Relaxed structures from a DFT study of Si on C's site near the interface of SiO2 on 4H-SiC(11-20)

They can include metastable forms and reference structures, such as a clean host or a free molecule. Learned potentials proposed many of the starting structures, and made any amorphous part.

A periodic cell (C79H4O57Si107, charge +2), relaxed in r2SCAN:
247
Lattice="10.6618 0 0 0 10.0772 0 0.455 0.5969 26.1351" pbc="T T T"
C 8.112 2.132 0.508
Si 2.83 0.187 0.597
C 2.852 2.105 0.551
C 4.577 7.106 0.639
C 6.437 9.544 0.646
Si 8.136 0.238 0.714
Si 1.045 2.657 0.745
C 0.958 4.552 0.748
Si 4.59 5.217 0.69
C 10.078 7.244 0.725
Si 6.368 7.648 0.652
C 1.114 9.537 0.738
Si 6.344 2.752 0.752
C 6.356 4.623 0.795
Si 9.945 5.375 0.75
Si 1.203 7.692 0.858
Si 9.047 2.75 2.106
Si 0.154 0.195 2.198
Si 5.476 0.169 2.166
C 0.147 2.078 2.242
C 5.486 2.057 2.245
Si 3.725 2.691 2.154
C 3.712 4.573 2.216
C 9.054 4.64 2.24
C 7.301 7.129 2.207
Si 3.747 7.736 2.22
Si 9.076 7.792 2.211
C 3.703 9.64 2.173
C 9.045 9.678 2.218
Si 1.94 5.183 2.252
Si 7.277 5.246 2.28
C 2.013 7.052 2.341
Si 2.83 0.188 3.713
Si 8.16 0.213 3.737
C 2.825 2.079 3.716
C 8.165 2.105 3.701
Si 4.611 5.217 3.748
C 4.646 7.116 3.744
Si 6.412 7.75 3.74
C 1.06 9.627 3.738
C 6.391 9.633 3.72
Si 1.044 2.699 3.763
Si 6.384 2.701 3.758
C 1.048 4.579 3.789
C 6.382 4.59 3.793
Si 9.943 5.229 3.771
C 9.948 7.13 3.76
Si 1.067 7.737 3.782
Si 0.169 0.183 5.271
Si 5.5 0.182 5.259
C 0.165 2.072 5.303
C 5.501 2.074 5.301
Si 3.723 2.7 5.257
Si 9.055 2.707 5.26
C 3.725 4.588 5.294
C 9.056 4.592 5.307
Si 1.951 5.218 5.297
Si 7.281 5.221 5.305
C 1.958 7.112 5.306
C 7.29 7.116 5.29
Si 3.733 7.741 5.258
Si 9.059 7.747 5.28
C 3.725 9.629 5.258
C 9.052 9.637 5.279
Si 2.84 0.183 6.784
Si 8.168 0.183 6.805
C 2.84 2.077 6.812
C 8.169 2.075 6.82
Si 1.061 2.697 6.824
Si 6.394 2.697 6.826
C 1.066 4.583 6.842
Si 4.624 5.22 6.816
Si 9.953 5.217 6.824
C 4.625 7.112 6.794
C 9.951 7.113 6.824
Si 1.065 7.739 6.808
Si 6.396 7.738 6.808
C 1.062 9.627 6.818
C 6.394 9.625 6.811
C 6.396 4.585 6.85
Si 3.736 2.708 8.336
C 1.958 7.108 8.338
Si 3.733 7.738 8.296
Si 9.05 7.733 8.336
C 3.731 9.629 8.326
Si 0.169 10.258 8.344
Si 5.511 10.252 8.338
C 0.175 2.07 8.379
C 5.511 2.071 8.385
Si 9.063 2.691 8.352
C 3.744 4.591 8.377
C 9.068 4.577 8.373
Si 1.963 5.213 8.356
Si 7.295 5.21 8.366
C 7.285 7.104 8.363
C 9.06 9.62 8.351
C 4.647 7.098 9.833
Si 1.033 7.733 9.824
Si 2.83 10.297 9.825
C 2.843 2.105 9.878
C 8.185 2.057 9.919
Si 1.064 2.69 9.908
Si 6.41 2.682 9.914
C 1.08 4.571 9.911
C 6.421 4.574 9.933
Si 4.651 5.212 9.9
Si 9.966 5.2 9.886
C 9.933 7.095 9.876
Si 6.414 7.729 9.888
C 1.066 9.625 9.89
C 6.411 9.611 9.893
Si 8.19 10.24 9.882
Si 3.624 7.825 11.173
C 1.911 7.094 11.31
C 3.713 9.681 11.324
Si 3.745 2.644 11.429
Si 9.083 2.669 11.444
Si 1.984 5.199 11.421
Si 9.12 7.717 11.425
C 9.091 9.599 11.43
Si 0.205 10.221 11.449
Si 5.513 10.235 11.406
C 10.848 2.038 11.493
C 5.528 2.053 11.485
C 3.781 4.595 11.488
C 9.105 4.558 11.453
Si 7.327 5.173 11.457
C 7.312 7.071 11.47
C 2.831 1.953 12.918
Si 10.041 5.186 12.948
Si 1.212 7.682 12.922
Si 2.873 10.14 12.938
Si 8.202 10.22 12.946
C 8.187 2.04 13.018
Si 1.105 2.649 13.022
C 1.159 4.534 12.998
C 10.061 7.071 12.983
Si 6.585 7.735 13.031
C 1.102 9.553 13.038
C 6.429 9.604 12.954
Si 6.416 2.62 13.052
C 6.487 4.54 13.056
Si 4.688 4.936 13.093
Si 4.204 7.499 13.27
C 2.583 6.918 14.091
C 3.924 9.249 14.273
C 9.09 9.544 14.441
Si 3.66 2.424 14.462
Si 9.092 2.706 14.477
C 9.167 4.624 14.52
Si 2.192 5.173 14.451
Si 9.134 7.716 14.451
Si 5.549 10.111 14.541
Si 10.808 10.185 14.546
C 5.45 1.923 14.577
C 10.835 2.004 14.593
C 3.839 4.296 14.619
Si 7.379 5.247 14.566
C 7.392 7.114 14.612
H 8.569 9.902 15.338
Si 3.388 7.927 15.455
H 2.973 1.868 15.649
O 1.191 5.17 15.753
O 10.145 7.054 15.819
O 6.307 9.429 15.829
O 5.582 2.558 15.902
O 6.473 4.937 15.889
Si 10.25 5.252 15.9
O 8.598 2.349 16.013
O 0.489 2.476 15.97
O 0.52 9.523 16.029
Si 5.06 4.137 16.057
O 4.8 7.316 16.068
Si 6.381 7.804 16.092
O 2.288 7.853 16.609
Si 0.697 8.053 16.666
Si 9.852 2.785 16.984
O 9.842 4.433 17.229
O 4.325 4.536 17.413
O 7.136 7.476 17.479
O 0.385 7.52 18.121
O 9.847 2.049 18.382
Si 4.319 4.42 19.034
Si 7.062 8.125 18.997
O 5.543 8.718 19.012
O 8.36 9.116 19.083
O 2.81 8.244 19.221
O 3.857 2.938 19.386
O 5.837 4.644 19.516
Si 1.235 7.972 19.47
O 3.813 10.515 19.612
O 7.719 2.846 19.697
O 3.329 5.499 19.708
Si 4.149 8.968 19.812
O 0.403 9.322 19.779
Si 9.216 2.305 19.872
O 7.245 7.148 20.246
Si 9.5 9.476 20.209
Si 3.245 1.763 20.286
O 1.637 1.925 20.278
O 1.127 6.736 20.492
Si 6.773 3.828 20.56
O 9.222 0.909 20.652
O 10.137 3.303 20.726
Si 2.317 5.734 20.973
Si 0.928 2.935 21.332
O 7.699 4.873 21.346
O 4.363 8.542 21.348
O 1.728 4.329 21.442
O 9.42 8.532 21.479
O 5.868 3.073 21.626
Si 7.193 6.359 21.665
O 3.654 1.808 21.841
O 3.081 6.414 22.216
O 5.667 6.381 22.182
Si 4.392 7.333 22.428
Si 4.985 2.208 22.65
O 0.941 2.24 22.798
O 8.12 6.917 22.861
O 5.808 0.896 23.043
Si 8.87 8.342 22.966
O 7.818 9.493 23.312
O 8.027 2.021 23.917
O 4.466 7.957 23.901
Si 7.102 0.685 23.985
O 4.597 3.026 23.973
O 10.029 3.756 24.038
O 10.125 8.308 23.98
Si 0.843 3.107 24.163
O 2.221 3.986 24.307
O 7.593 4.565 24.427
Si 8.628 3.295 24.727
Si 3.655 3.702 25.084
Si 3.989 8.385 25.37
Si 10.325 9.014 25.412
O 4.308 5.139 25.511
Si 7.791 5.811 25.48
O 7.48 7.44 25.464
O 1 9.975 25.51
O 3.885 10.02 25.457
O 9.174 10.149 25.532
O 6.437 10.563 25.464
O 0.758 2.454 25.644
O 9.402 5.672 25.65
H 6.012 2.93 25.73
O 2.503 7.763 25.677
H 1.939 5.545 26.011

A periodic cell (C79H4O57Si107, charge +3, net moment 1 μB), relaxed in r2SCAN:
247
Lattice="10.6618 0 0 0 10.0772 0 0.455 0.5969 26.1351" pbc="T T T"
C 2.854 2.12 0.544
C 8.106 2.135 0.505
Si 2.858 0.217 0.584
C 4.569 7.11 0.63
Si 6.363 7.647 0.649
C 6.442 9.543 0.636
Si 8.133 0.25 0.716
Si 1.043 2.649 0.725
Si 6.337 2.754 0.744
C 0.948 4.55 0.741
Si 4.586 5.219 0.682
C 10.06 7.238 0.729
C 1.101 9.578 0.695
C 6.35 4.626 0.786
Si 9.927 5.35 0.753
Si 1.176 7.621 0.858
Si 9.033 2.738 2.103
Si 0.127 0.174 2.247
Si 5.48 0.171 2.164
C 0.151 2.058 2.226
C 5.483 2.059 2.24
Si 3.723 2.696 2.155
C 3.708 4.582 2.21
C 9.048 4.628 2.24
Si 1.933 5.171 2.249
C 7.291 7.122 2.205
Si 3.752 7.741 2.215
Si 9.053 7.782 2.231
C 3.698 9.642 2.161
C 9.035 9.668 2.221
Si 7.264 5.237 2.278
C 2.009 7.068 2.341
Si 2.833 0.189 3.715
C 2.824 2.079 3.711
C 8.163 2.099 3.698
C 4.637 7.116 3.738
Si 6.404 7.745 3.745
C 1.059 9.619 3.742
C 6.384 9.628 3.717
Si 8.149 0.209 3.752
Si 1.047 2.69 3.764
Si 6.378 2.698 3.759
C 1.043 4.576 3.781
C 6.376 4.586 3.79
Si 4.606 5.217 3.751
Si 9.934 5.22 3.777
C 9.941 7.123 3.758
Si 1.057 7.731 3.8
Si 0.163 0.181 5.287
Si 5.496 0.179 5.266
C 0.163 2.069 5.297
C 5.499 2.07 5.297
Si 3.722 2.697 5.263
Si 9.05 2.703 5.265
C 3.722 4.585 5.291
C 9.05 4.587 5.306
Si 1.948 5.211 5.303
Si 7.275 5.216 5.309
C 1.954 7.106 5.305
C 7.283 7.112 5.288
Si 3.729 7.737 5.263
Si 9.051 7.74 5.29
C 3.721 9.625 5.253
C 9.047 9.632 5.279
Si 2.837 0.18 6.789
Si 8.163 0.178 6.814
C 2.837 2.074 6.809
C 8.166 2.07 6.817
Si 1.059 2.693 6.829
Si 6.39 2.693 6.831
C 1.061 4.578 6.839
C 6.392 4.581 6.848
Si 4.62 5.216 6.822
Si 9.948 5.212 6.83
C 4.62 7.109 6.791
C 9.946 7.108 6.823
Si 1.06 7.733 6.816
Si 6.391 7.734 6.815
C 1.059 9.623 6.817
C 6.39 9.62 6.809
Si 3.734 2.704 8.341
C 1.954 7.104 8.336
Si 3.729 7.734 8.301
Si 9.045 7.728 8.343
C 3.728 9.625 8.324
Si 5.507 10.249 8.344
C 0.172 2.065 8.376
C 5.509 2.066 8.383
Si 9.06 2.687 8.357
C 3.741 4.587 8.375
C 9.064 4.572 8.371
Si 1.959 5.208 8.361
Si 7.291 5.206 8.371
C 7.28 7.1 8.362
C 9.056 9.615 8.351
Si 0.165 10.254 8.351
C 4.643 7.094 9.831
Si 1.029 7.728 9.829
Si 2.826 10.293 9.828
C 2.84 2.1 9.876
C 8.181 2.053 9.917
Si 1.061 2.686 9.912
Si 6.407 2.677 9.918
C 1.077 4.567 9.909
C 6.417 4.569 9.932
Si 4.647 5.207 9.904
Si 9.963 5.196 9.89
C 9.929 7.09 9.875
Si 6.41 7.724 9.894
C 1.062 9.62 9.888
C 6.408 9.607 9.892
Si 8.186 10.236 9.887
Si 3.621 7.821 11.176
C 1.908 7.089 11.309
C 3.71 9.677 11.323
Si 3.742 2.64 11.432
Si 9.08 2.665 11.447
Si 1.981 5.194 11.424
Si 9.116 7.712 11.428
C 9.087 9.594 11.429
Si 5.509 10.23 11.409
C 5.525 2.049 11.484
C 10.845 2.033 11.491
C 3.778 4.59 11.488
C 9.102 4.553 11.452
Si 7.323 5.168 11.46
C 7.308 7.067 11.47
Si 0.202 10.216 11.452
C 2.828 1.948 12.917
Si 1.209 7.677 12.924
Si 2.869 10.136 12.94
Si 8.198 10.215 12.949
C 8.183 2.035 13.016
Si 1.102 2.645 13.023
C 1.155 4.529 12.997
Si 10.038 5.182 12.95
C 10.057 7.066 12.983
Si 6.581 7.73 13.034
C 1.099 9.548 13.035
C 6.425 9.599 12.953
Si 6.413 2.616 13.055
C 6.484 4.535 13.055
Si 4.685 4.931 13.096
Si 4.201 7.494 13.273
C 2.578 6.912 14.091
C 3.92 9.243 14.273
C 9.087 9.539 14.441
Si 3.657 2.418 14.463
Si 9.09 2.701 14.476
C 9.164 4.619 14.519
Si 2.188 5.167 14.453
Si 9.13 7.712 14.453
Si 5.545 10.106 14.543
Si 10.805 10.181 14.546
C 5.447 1.918 14.578
C 10.832 1.999 14.59
C 3.835 4.291 14.619
Si 7.377 5.242 14.567
C 7.389 7.109 14.611
H 8.566 9.898 15.338
Si 3.382 7.92 15.457
H 2.967 1.861 15.648
O 1.187 5.164 15.753
O 10.141 7.049 15.819
O 6.303 9.422 15.829
O 5.577 2.554 15.902
O 6.471 4.932 15.888
Si 10.247 5.246 15.902
O 8.595 2.343 16.011
O 0.486 2.472 15.967
O 0.522 9.517 16.025
Si 5.058 4.133 16.056
O 4.796 7.309 16.067
Si 6.377 7.798 16.091
O 2.282 7.839 16.612
Si 0.692 8.049 16.664
Si 9.85 2.78 16.979
O 9.838 4.426 17.229
O 4.324 4.538 17.411
O 7.131 7.47 17.48
O 0.376 7.528 18.125
O 9.844 2.042 18.378
Si 4.313 4.428 19.03
Si 7.059 8.125 18.991
O 5.542 8.719 19.011
O 8.358 9.114 19.079
O 2.806 8.249 19.219
O 3.863 2.944 19.387
O 5.825 4.662 19.527
Si 1.23 7.981 19.467
O 3.812 10.518 19.614
O 7.711 2.857 19.681
O 3.314 5.5 19.703
Si 4.146 8.97 19.804
O 0.401 9.334 19.782
Si 9.205 2.308 19.86
Si 9.497 9.487 20.199
Si 3.24 1.768 20.275
O 1.632 1.935 20.265
O 7.243 7.157 20.253
Si 6.77 3.835 20.55
O 1.121 6.752 20.5
O 9.205 0.915 20.65
O 10.125 3.306 20.719
Si 2.306 5.74 20.967
Si 0.918 2.943 21.313
O 4.361 8.541 21.343
O 1.71 4.339 21.448
O 7.695 4.872 21.35
O 9.419 8.55 21.48
O 5.878 3.066 21.623
Si 7.191 6.359 21.66
O 3.642 1.817 21.837
O 3.08 6.407 22.216
O 5.671 6.384 22.197
Si 4.388 7.33 22.414
Si 4.978 2.21 22.631
O 0.932 2.245 22.785
O 8.122 6.916 22.863
O 5.792 0.892 23.039
Si 8.865 8.343 22.953
O 7.825 9.491 23.345
O 8.021 2.016 23.919
O 4.45 7.957 23.894
Si 7.085 0.688 23.972
O 4.597 3.025 23.965
O 10.027 3.764 24.048
O 10.126 8.305 23.982
Si 0.841 3.115 24.141
O 2.214 3.999 24.306
O 7.587 4.564 24.424
Si 8.621 3.294 24.715
Si 3.655 3.713 25.062
Si 3.99 8.387 25.358
Si 10.279 8.975 25.421
O 3.864 10.022 25.448
O 4.3 5.149 25.504
Si 7.783 5.814 25.467
O 7.483 7.447 25.464
O 9.229 10.187 25.541
O 6.43 10.563 25.462
O 0.771 2.438 25.62
O 9.396 5.686 25.642
O 1.018 9.954 25.562
H 6.008 2.929 25.721
O 2.483 7.783 25.668
H 1.925 5.533 25.997

A periodic cell (C79H4O57Si107, charge +3, net moment 1 μB), relaxed in r2SCAN:
247
Lattice="10.6618 0 0 0 10.0772 0 0.455 0.5969 26.1351" pbc="T T T"
C 2.86 2.12 0.543
C 8.111 2.135 0.504
Si 2.863 0.218 0.583
C 4.574 7.111 0.628
Si 6.369 7.647 0.647
C 6.447 9.543 0.634
Si 8.139 0.251 0.714
Si 1.048 2.65 0.724
Si 6.342 2.755 0.742
C 0.954 4.551 0.739
Si 4.591 5.22 0.68
C 10.065 7.238 0.728
C 1.106 9.578 0.693
C 6.355 4.626 0.784
Si 9.932 5.351 0.751
Si 1.181 7.622 0.857
Si 9.038 2.738 2.102
Si 0.132 0.174 2.245
Si 5.485 0.172 2.163
C 0.156 2.059 2.225
C 5.488 2.06 2.238
Si 3.728 2.696 2.153
C 3.713 4.582 2.208
C 9.053 4.629 2.238
Si 1.938 5.172 2.248
C 7.296 7.123 2.203
Si 3.758 7.742 2.213
Si 9.058 7.782 2.229
C 3.703 9.643 2.16
C 9.04 9.668 2.219
Si 7.269 5.238 2.276
C 2.014 7.068 2.339
Si 2.838 0.19 3.714
Si 8.154 0.21 3.75
C 2.829 2.079 3.71
C 8.168 2.099 3.696
Si 4.611 5.218 3.75
C 4.642 7.117 3.737
Si 6.409 7.745 3.744
C 1.064 9.62 3.74
C 6.389 9.629 3.715
Si 1.052 2.691 3.763
Si 6.383 2.699 3.757
C 1.048 4.577 3.78
C 6.381 4.587 3.788
Si 9.939 5.221 3.776
C 9.947 7.124 3.757
Si 1.062 7.732 3.798
Si 0.168 0.182 5.285
Si 5.502 0.18 5.264
C 0.168 2.07 5.295
C 5.504 2.071 5.296
Si 3.727 2.698 5.261
Si 9.055 2.703 5.263
C 3.727 4.586 5.289
C 9.055 4.588 5.304
Si 1.953 5.212 5.301
Si 7.28 5.217 5.308
C 1.959 7.106 5.303
C 7.288 7.113 5.287
Si 3.734 7.738 5.261
Si 9.056 7.741 5.289
C 3.726 9.626 5.252
C 9.053 9.632 5.277
Si 2.842 0.181 6.787
Si 8.168 0.179 6.812
C 2.843 2.075 6.807
C 8.171 2.071 6.816
Si 1.064 2.694 6.827
Si 6.396 2.694 6.829
C 1.066 4.579 6.837
C 6.397 4.582 6.846
Si 4.625 5.217 6.82
Si 9.953 5.212 6.829
C 4.625 7.11 6.79
C 9.951 7.109 6.821
Si 1.065 7.734 6.814
Si 6.396 7.735 6.813
C 1.064 9.623 6.816
C 6.395 9.621 6.807
Si 3.739 2.705 8.339
C 1.959 7.104 8.334
Si 3.734 7.734 8.3
Si 9.05 7.728 8.341
C 3.733 9.625 8.322
C 9.061 9.616 8.349
Si 5.512 10.249 8.342
Si 0.17 10.254 8.349
C 0.177 2.066 8.374
C 5.514 2.067 8.381
Si 9.065 2.687 8.355
C 3.746 4.587 8.373
C 9.069 4.573 8.37
Si 1.964 5.208 8.359
Si 7.296 5.207 8.37
C 7.285 7.1 8.36
C 4.648 7.094 9.83
Si 1.034 7.729 9.827
Si 2.831 10.293 9.826
C 2.845 2.101 9.875
C 8.187 2.053 9.915
Si 1.066 2.687 9.91
Si 6.412 2.678 9.917
C 1.082 4.567 9.908
C 6.422 4.57 9.93
Si 4.653 5.208 9.902
Si 9.968 5.196 9.889
C 9.934 7.091 9.873
Si 6.415 7.725 9.892
C 1.067 9.62 9.887
C 6.413 9.607 9.891
Si 8.191 10.236 9.885
Si 3.626 7.821 11.174
C 1.912 7.089 11.307
C 3.715 9.677 11.321
Si 3.747 2.64 11.43
Si 9.085 2.665 11.445
C 9.107 4.554 11.45
Si 1.986 5.194 11.423
Si 9.121 7.712 11.427
C 9.092 9.594 11.427
Si 5.515 10.231 11.407
C 5.53 2.049 11.482
C 10.85 2.033 11.489
C 3.783 4.591 11.486
Si 7.328 5.168 11.458
C 7.313 7.067 11.468
Si 0.207 10.217 11.45
C 2.833 1.948 12.915
Si 10.043 5.182 12.948
Si 1.214 7.678 12.922
Si 2.874 10.136 12.938
Si 8.203 10.216 12.947
C 8.188 2.035 13.014
Si 1.107 2.645 13.021
C 1.16 4.529 12.995
C 10.062 7.066 12.981
Si 6.586 7.73 13.032
C 1.104 9.549 13.034
C 6.431 9.599 12.951
Si 6.418 2.616 13.053
C 6.489 4.536 13.053
Si 4.69 4.932 13.094
Si 4.206 7.494 13.271
C 2.584 6.912 14.088
C 3.925 9.243 14.271
C 9.091 9.54 14.439
Si 3.662 2.419 14.462
Si 9.095 2.702 14.475
C 9.169 4.619 14.518
Si 2.193 5.167 14.452
Si 9.135 7.712 14.451
Si 5.551 10.106 14.542
Si 10.81 10.181 14.545
C 5.452 1.918 14.576
C 10.837 2 14.589
C 3.84 4.291 14.617
Si 7.382 5.242 14.565
C 7.394 7.109 14.61
H 8.571 9.898 15.336
Si 3.387 7.921 15.455
H 2.972 1.861 15.646
O 1.192 5.165 15.751
O 10.145 7.049 15.818
O 6.308 9.422 15.828
O 5.582 2.554 15.9
O 6.476 4.932 15.887
Si 10.252 5.247 15.9
O 8.6 2.343 16.009
O 0.491 2.473 15.965
O 0.525 9.518 16.024
Si 5.063 4.133 16.054
O 4.801 7.309 16.065
Si 6.382 7.797 16.09
O 2.287 7.841 16.609
Si 0.697 8.049 16.663
Si 9.854 2.78 16.978
O 9.843 4.426 17.228
O 4.33 4.537 17.41
O 7.137 7.468 17.478
O 0.382 7.526 18.123
O 9.849 2.042 18.377
Si 4.318 4.427 19.029
Si 7.065 8.124 18.99
O 5.548 8.718 19.01
O 8.365 9.112 19.076
O 2.812 8.248 19.216
O 3.867 2.943 19.386
O 5.831 4.66 19.526
Si 1.236 7.98 19.465
O 3.819 10.518 19.612
O 7.716 2.855 19.681
O 3.32 5.499 19.701
Si 4.152 8.969 19.802
O 0.407 9.332 19.78
Si 9.211 2.306 19.859
Si 9.502 9.485 20.197
Si 3.245 1.766 20.274
O 1.638 1.932 20.264
O 7.249 7.155 20.251
Si 6.775 3.833 20.549
O 1.127 6.75 20.498
O 9.211 0.913 20.648
O 10.13 3.304 20.718
Si 2.312 5.739 20.965
Si 0.924 2.941 21.312
O 7.701 4.871 21.349
O 4.365 8.54 21.341
O 1.716 4.337 21.445
O 9.425 8.548 21.478
O 5.882 3.066 21.623
Si 7.198 6.358 21.659
O 3.647 1.815 21.836
O 3.086 6.405 22.214
O 5.677 6.384 22.196
Si 4.393 7.329 22.413
Si 4.983 2.209 22.63
O 0.938 2.244 22.784
O 8.129 6.915 22.862
O 5.798 0.891 23.038
Si 8.871 8.341 22.952
O 7.831 9.489 23.344
O 8.027 2.016 23.918
O 4.455 7.957 23.893
Si 7.091 0.687 23.971
O 4.601 3.023 23.964
O 10.032 3.764 24.046
O 10.132 8.305 23.98
Si 0.847 3.115 24.14
O 2.219 3.999 24.305
O 7.592 4.564 24.422
Si 8.627 3.294 24.713
Si 3.661 3.713 25.061
Si 3.995 8.387 25.356
Si 10.284 8.975 25.419
O 3.869 10.022 25.447
O 4.305 5.149 25.502
Si 7.788 5.814 25.465
O 7.488 7.448 25.462
O 9.234 10.186 25.539
O 6.435 10.563 25.46
O 0.776 2.438 25.619
O 9.401 5.686 25.64
O 1.024 9.955 25.561
H 6.014 2.929 25.719
O 2.489 7.784 25.667
H 1.93 5.533 25.996

A periodic cell (C79H4O57Si107, charge +4), relaxed in r2SCAN:
247
Lattice="10.6618 0 0 0 10.0772 0 0.455 0.5969 26.1351" pbc="T T T"
C 8.108 2.134 0.502
Si 2.834 0.194 0.577
C 2.841 2.104 0.563
C 4.568 7.101 0.633
Si 6.368 7.626 0.634
C 6.417 9.54 0.586
Si 8.164 0.255 0.7
Si 1.037 2.656 0.739
Si 6.34 2.755 0.735
Si 4.583 5.208 0.671
Si 9.934 5.363 0.745
C 10.066 7.238 0.722
C 1.096 9.543 0.711
C 0.953 4.554 0.755
C 6.352 4.624 0.783
Si 1.186 7.667 0.867
Si 9.041 2.747 2.114
Si 0.148 0.192 2.215
Si 5.485 0.188 2.157
C 0.143 2.077 2.248
C 5.485 2.068 2.241
Si 3.717 2.696 2.152
C 3.709 4.58 2.216
C 9.05 4.64 2.243
C 7.298 7.132 2.2
Si 3.755 7.737 2.218
Si 9.072 7.787 2.216
C 3.703 9.639 2.158
C 9.038 9.68 2.219
Si 1.932 5.184 2.254
Si 7.267 5.243 2.27
C 2.015 7.063 2.353
Si 2.846 0.197 3.722
Si 8.161 0.223 3.748
C 2.83 2.085 3.724
C 8.166 2.112 3.707
Si 6.415 7.753 3.743
C 1.071 9.63 3.737
C 6.393 9.638 3.706
Si 1.05 2.704 3.772
Si 6.383 2.711 3.758
C 1.051 4.585 3.8
C 6.382 4.598 3.792
Si 4.609 5.225 3.75
Si 9.942 5.232 3.777
C 4.646 7.122 3.752
C 9.954 7.134 3.76
Si 1.075 7.74 3.809
Si 0.18 0.197 5.291
Si 5.511 0.194 5.266
C 0.173 2.083 5.315
C 5.508 2.084 5.301
Si 3.731 2.712 5.266
Si 9.06 2.72 5.27
C 3.732 4.598 5.302
C 9.061 4.603 5.314
Si 1.958 5.227 5.315
Si 7.284 5.232 5.308
C 1.97 7.121 5.333
C 7.298 7.127 5.288
Si 3.745 7.749 5.281
Si 9.069 7.755 5.294
C 3.738 9.635 5.262
C 9.064 9.645 5.276
Si 2.854 0.197 6.795
Si 8.185 0.201 6.821
C 2.85 2.088 6.819
C 8.181 2.09 6.825
Si 1.072 2.715 6.843
Si 6.405 2.715 6.83
Si 4.633 5.226 6.831
Si 9.96 5.234 6.839
C 4.644 7.12 6.825
C 9.967 7.129 6.833
Si 1.078 7.753 6.845
Si 6.419 7.754 6.82
C 1.079 9.64 6.829
C 6.413 9.639 6.805
C 1.074 4.6 6.86
C 6.406 4.601 6.852
Si 5.534 0.2 8.343
Si 3.747 2.716 8.348
Si 3.745 7.757 8.323
C 3.756 9.638 8.329
Si 0.189 0.203 8.366
C 0.187 2.091 8.397
C 5.523 2.091 8.381
Si 9.074 2.719 8.366
C 3.747 4.602 8.384
C 9.076 4.605 8.382
Si 1.969 5.227 8.388
Si 7.302 5.235 8.376
C 1.981 7.127 8.393
C 7.307 7.129 8.366
Si 9.083 7.758 8.359
C 9.082 9.643 8.358
Si 2.853 10.294 9.828
C 2.854 2.094 9.888
C 8.191 2.097 9.919
Si 1.072 2.717 9.939
Si 6.417 2.719 9.917
C 1.084 4.604 9.939
C 6.419 4.609 9.93
Si 4.643 5.206 9.922
Si 9.969 5.232 9.91
C 4.667 7.108 9.911
C 9.986 7.128 9.899
Si 1.073 7.767 9.897
Si 6.449 7.767 9.896
C 1.093 9.649 9.913
C 6.431 9.646 9.883
Si 8.211 10.282 9.896
Si 3.615 7.84 11.187
Si 3.735 2.68 11.432
C 7.364 7.133 11.421
Si 9.149 7.769 11.437
C 3.765 9.654 11.361
C 9.116 9.656 11.427
Si 5.562 10.292 11.409
C 5.519 2.099 11.469
C 10.851 2.103 11.518
Si 9.08 2.733 11.454
C 3.743 4.583 11.469
C 9.09 4.614 11.459
Si 1.972 5.213 11.481
Si 7.31 5.238 11.462
C 1.976 7.12 11.492
Si 0.217 10.284 11.472
C 2.815 2.006 12.915
C 6.516 9.739 12.925
Si 2.851 10.203 12.921
C 8.178 2.12 13.002
Si 6.396 2.706 13.036
C 6.404 4.633 13.031
Si 10.007 5.246 12.983
C 10.025 7.131 12.983
Si 6.69 7.893 12.955
C 1.088 9.627 13.026
Si 8.254 10.315 12.961
Si 1.091 2.727 13.079
C 1.143 4.634 13.061
Si 4.561 5.042 13.079
Si 1.13 7.761 13.085
Si 4.584 7.469 13.557
C 3.963 9.331 14.128
Si 3.61 2.52 14.473
Si 9.061 2.758 14.479
C 9.096 4.64 14.507
Si 7.343 5.303 14.525
C 7.417 7.172 14.528
Si 9.153 7.736 14.511
C 9.094 9.59 14.457
Si 5.576 10.204 14.48
C 5.412 2.019 14.561
C 10.81 2.043 14.633
C 3.737 4.419 14.649
Si 2.039 5.302 14.641
Si 10.814 10.222 14.568
C 1.996 7.199 14.705
O 4.829 7.279 15.426
Si 3.391 8.243 15.414
H 8.598 9.971 15.36
H 2.934 1.934 15.651
O 1.011 4.966 15.848
O 6.42 5.039 15.849
O 9.907 6.969 15.82
O 6.233 9.447 15.792
O 5.552 2.651 15.874
Si 6.434 7.827 15.949
O 0.607 9.453 15.943
O 8.517 2.344 15.978
O 0.401 2.421 16.036
Si 5.02 4.227 16.048
Si 10.086 5.297 15.962
Si 1.247 8.016 16.37
O 2.788 8.613 16.817
Si 9.737 2.79 16.997
O 9.631 4.422 17.246
O 4.315 4.578 17.43
O 6.923 7.415 17.41
O 0.913 7.182 17.7
O 9.75 2.041 18.383
Si 6.971 8.056 18.95
Si 4.362 4.284 19.034
O 5.51 8.743 19.001
O 8.319 8.963 19.004
Si 1.313 7.661 19.224
O 3.89 2.781 19.291
O 2.891 7.965 19.339
O 0.343 8.937 19.435
O 5.904 4.456 19.456
O 3.619 10.37 19.581
O 3.408 5.305 19.815
Si 4.122 8.883 19.829
Si 9.221 2.149 19.916
O 7.681 2.591 19.92
Si 9.545 9.253 20.055
Si 3.205 1.674 20.231
O 7.126 7.068 20.201
O 1.608 1.898 20.27
O 1.066 6.448 20.258
O 9.408 0.692 20.543
Si 6.78 3.728 20.608
O 10.089 3.165 20.812
Si 2.288 5.623 20.949
O 7.687 4.834 21.337
Si 0.91 2.86 21.364
O 9.485 8.388 21.4
O 4.435 8.537 21.375
O 1.699 4.254 21.536
Si 7.118 6.305 21.633
O 5.797 3.141 21.72
O 3.653 1.727 21.785
O 5.596 6.289 22.182
O 2.975 6.462 22.153
Si 4.344 7.289 22.397
Si 4.937 2.16 22.635
O 0.953 2.161 22.843
O 8.032 6.926 22.826
Si 8.882 8.298 22.873
O 5.811 0.865 23.01
O 7.893 9.509 23.246
Si 7.12 0.662 23.908
O 8.03 2.005 23.915
O 4.427 7.89 23.897
O 4.524 2.896 24.007
O 10.034 3.749 24.034
O 10.102 8.267 23.957
Si 0.841 3.082 24.159
O 2.196 3.989 24.339
O 7.585 4.555 24.415
Si 8.627 3.292 24.692
Si 3.636 3.678 25.077
Si 3.975 8.367 25.345
Si 10.302 8.968 25.381
O 3.883 10.007 25.449
O 6.468 10.548 25.428
O 4.314 5.108 25.502
Si 7.787 5.806 25.451
O 7.479 7.437 25.451
O 0.987 9.966 25.528
O 9.192 10.139 25.536
O 9.395 5.668 25.646
O 0.741 2.444 25.657
H 6.019 2.908 25.713
O 2.486 7.763 25.689
H 1.93 5.539 26.012
